Calculated properties

formula, symmetry, functional, remark, mixing enthalpy with respect to Pccn Bi2O3 and Pccn Sb2O3 [meV atom⁻¹]
BiSbO3, Pna2_1, LDA, doubtful: it includes the strain energy of another functional's geometry, -10.24